First-principles data

Within hybrid DFT (HSE06), a B_W center in 2H-WSe₂ (space group P6₃/mmc, No. 194) (remark: not checked against measurements) is found to have a (0/-1) level relative to the valence band maximum of 0.56 eV, a (0/-1) level's depth below the conduction band minimum of 0.95 eV, a (-1/-2) level relative to the valence band maximum of 1.10 eV and a (-1/-2) level's depth below the conduction band minimum of 0.41 eV. Within hybrid DFT (HSE06), Au on Si's site in alpha-quartz SiO2 (space group P3221) (net spin 1 μB at charge -2 and 0 μB at charge -3, in a metastable form at charge -2) (remark: an unsure charge correction) is found to have a (-2/-3) level relative to the valence band maximum of 6.58 eV and a (-2/-3) level's depth below the conduction band minimum of 1.24 eV. The C_Si-F_C complex in 4H-SiC (space group P6₃mc, No. 186) (most favourable atomic arrangement for each defect charge) was studied in DFT (r2SCAN) (remark: not checked against measurements), where its (+2/+1) level relative to the valence band maximum equals 1.24 eV, its pressure coefficient of ε(+2/+1) − EV equals 6 meV/GPa and its pressure dependence of the (+2/+1) level depth below EC, d(EC − ET)/dP equals -4 meV/GPa. The Ge_Si-Hᵢ complex in c-Si (overall spin moment 1 μB when the defect charge is 0, 0 μB when it is -1, metastable arrangement when it is 0) was studied in hybrid DFT (HSE06) (remark: one charge is never the lowest (negative U)), where its (0/-1) level relative to the valence band maximum equals 0.43 eV and its (0/-1) level's depth below the conduction band minimum equals 0.71 eV. Within r2SCAN+rVV10, N on S's site beside N on S's site in the same plane in free-standing monolayer 2H-WS2 (remark: such values missed their lab check) is found to have a (-1/-2) level relative to the valence band maximum of 2.05 eV, a (-1/-2) level's depth below the conduction band minimum of -0.07 eV and an ε(-1/-2) − E_vac of -3.90 eV. Within DFT (r2SCAN), a V_N center in beta-Si₃N₄ (most favourable atomic arrangement for each defect charge) (remark: not checked against measurements) is found to have a (+1/0) level relative to the valence band maximum of 2.22 eV, a pressure coefficient of ε(+1/0) − EV of 4 meV/GPa and a pressure dependence of the (+1/0) level depth below EC, d(EC − ET)/dP of 11 meV/GPa. Sb on Sn's site in free-standing monolayer 1T-SnS2 was studied in dielectric-dependent range-separated hybrid r2SCAN (remark: such values missed their lab check), where its (+1/0) level relative to the valence band maximum equals 1.96 eV, its (+1/0) level's depth below the conduction band minimum equals 1.62 eV, its ε(+1/0) − E_vac equals -6.06 eV, its (0/-1) level relative to the valence band maximum equals 2.56 eV, its (0/-1) level's depth below the conduction band minimum equals 1.02 eV and its ε(0/-1) − E_vac equals -5.46 eV. N occupying the oxygen site in underdense a-InGaZnO₄ (ρ = 4.75 g cm⁻³) (O site with Ga–O = 1.82 Å and In–O = 2.15, 2.16 Å before defect formation) was studied in DFT (r2SCAN) (remark: a learned potential made the glass; not checked against measurements, and a related check on crystals missed; one site in one model), where its (+1/-1) level relative to the valence band maximum equals 0.51 eV. Within r2SCAN+rVV10 on r2SCAN geometries, an Tl atom dissolved interstitially in amorphous Si₃N₄ (energetically preferred site of each cell, arithmetic mean over cells) (remark: not checked against measurements; a learned potential made the glass; the guest binds to a flaw of the glass in some cells; charge or spin leaves the guest in some cells; inside a band) is found to have a (+2/+1) level relative to the valence band maximum of -0.22 eV. Within DD-RSH-CAM, N on F's site in α-AlF3 (space group R-3c) (remark: the carriers may be the host's own; a charge may not be stable; the host's gap may be too wide) is found to have a (+4/+3) level relative to the valence band maximum of 2.23 eV and a (+4/+3) level's depth below the conduction band minimum of 13.29 eV. an adatom of Ti on free-standing monolayer SnO was studied in r2SCAN+rVV10+SOC (remark: the same atoms are lower as another defect; one charge is never the lowest in HSE06 (negative U); such values missed their lab check), where its (0/-1) level relative to the valence band maximum equals 3.98 eV, its (0/-1) level's depth below the conduction band minimum equals -0.57 eV and its ε(0/-1) − E_vac equals -1.88 eV. A W_Nb center in ferroelectric NbLiO₃ (space group R3c, No. 161) was studied in DD-RSH-CAM (remark: spin-orbit coupling matters here, and is left out; less sure for a partly filled d or f shell; the carriers may be the host's own; a charge may not be stable), where its (-1/-2) level relative to the valence band maximum equals 5.73 eV and its (-1/-2) level's depth below the conduction band minimum equals 0.56 eV. Within DD-RSH-CAM, a Ti_Zr center in triclinic ordered Hf₀.₅Zr₀.₅O₂ (space group P1̄, No. 2) (alloy with ordered site occupancies) (remark: less sure for a partly filled d or f shell; this method missed its lab check) is found to have a (0/-1) level relative to the valence band maximum of 4.14 eV, a (0/-1) level's depth below the conduction band minimum of 2.38 eV, a (-1/-2) level relative to the valence band maximum of 5.94 eV and a (-1/-2) level's depth below the conduction band minimum of 0.57 eV. Within DFT (r2SCAN), Tc on Hf's site in baddeleyite-type HfO2 (net spin 0 μB at charge -3 and 1 μB at charge -4, in a metastable form at charge -3) (remark: one charge is never the lowest (negative U); a lower electronic state was found; this method missed its lab check) is found to have a (-3/-4) level relative to the valence band maximum of 3.11 eV and a (-3/-4) level's depth below the conduction band minimum of 1.48 eV. the Bi adatom defect in free-standing monolayer GaSe was studied in rev-vdW-DF2 (remark: such values missed their lab check), where its (+2/+1) level relative to the valence band maximum equals -0.63 eV, its (+2/+1) level's depth below the conduction band minimum equals 2.50 eV, its ε(+2/+1) − E_vac equals -6.65 eV, its (+1/0) level relative to the valence band maximum equals 0.85 eV, its (+1/0) level's depth below the conduction band minimum equals 1.01 eV and its ε(+1/0) − E_vac equals -5.17 eV. Within DD-RSH-CAM, a Cd_Al center in α-Al₂O₃ (space group R3̄c, No. 167) (remark: a charge may not be stable; the host's gap may be too wide; this method missed its lab check) is found to have a (-1/-3) level relative to the valence band maximum of 9.81 eV and a (-1/-3) level's depth below the conduction band minimum of 0.17 eV.